DFT results

α-PbO2-type titanium(IV) oxide
functional: GGA-PBEsol
remark: doubtful
CBM effective mass: 1.95 m_e
lab value: TiO2 (anatase, I41/amd): electron mass = 1 m_e (smallest effective mass, slightly oxygen-deficient)

GaAlO3 [R-3], +3% biaxial strain in the (0001) plane, other dimensions held
functional: GGA-PBEsol
CBM effective mass: 0.29 m_e

BiMn2Br [P3m1], on the lattice of Mn2BiCl
functional: RPBE
largest local spin magnetic moment μ_spin: 4.228 μB

BiSbGa2Te6, two-dimensional crystal, +6% biaxial strain in its plane
functional: GGA-PBE
remark: doubtful
electron affinity (EA): 4.88 eV

disodium peroxide (NaO) [P42/mmc]
functional: GGA-PBE
remark: doubtful: the k-mesh, or the interpolation on it, may be too coarse
near-Fermi-level density of states (DOS, window half-width ≈ 0.2 eV): 0.693 states/eV per atom
Fermi velocity averaged over the Fermi surface: 2.295 10⁵ m/s

tetragonal perovskite barium titanium oxide, at 8 GPa
functional: optB88-vdW
lowest zone-centre optic mode frequency (negative when imaginary): -116.2 cm⁻¹

MnNi6S8 [Fm-3m]
functional: GGA-PBEsol
near-Fermi-level density of states (DOS, window half-width ≈ 0.4 eV): 0.720 states/eV per atom
spin polarization near the Fermi level: -4.80 %
largest local spin magnetic moment μ_spin: 2.786 μB

TiZr3O8 [Amm2]
functional: SCAN
remark: doubtful
CBM effective mass: 2.51 m_e

lithium manganese(II) phosphate (LiMnPO4) [I-4]
functional: r²SCAN0
net magnetic moment μ: 0.71 μB/atom

L12 Ru3Nb, -1.6% biaxial strain in the (001) plane
functional: r²SCAN
average volume per atom: 14.3 Å³ per atom

WAlN2 [P3m1]
functional: GGA-PBE
mean ρ0 × λ over crystal directions: 12.02 10⁻¹⁶ Ω m²
resistivity–mean free path product in the basal plane: 16.27 10⁻¹⁶ Ω m²
ρλ figure of merit for c-axis transport: 7.899 10⁻¹⁶ Ω m²
Voigt-Reuss-Hill Poisson ratio ν_VRH: 0.312
polycrystalline longitudinal sound velocity: 6.570 km s⁻¹
transverse acoustic velocity vT in polycrystalline form: 3.434 km s⁻¹

WMoN2 [P3m1]
functional: revPBE
C33: 619.8 GPa
C44: 45.89 GPa

CrHgRbF6 [Imma]
functional: PBE+U
largest local spin magnetic moment μ_spin: 2.900 μB

TiSnBa2O6 [P4/mmm], started as P4/mmm
functional: rSCAN
remark: doubtful: it includes the strain energy of another functional's geometry
enthalpy of formation: -2.94 eV/atom

AgIrMoTa [Pmm2]
functional: PET-OMat-S (machine-learned potential)
average volume per atom: 16.1 Å³ per atom

cobalt digermanide (CoGe2) [Cmce], +0.5% uniaxial strain along [010]
functional: PET-MAD-S 1.6 (machine-learned potential)
average volume per atom: 14.1 Å³ per atom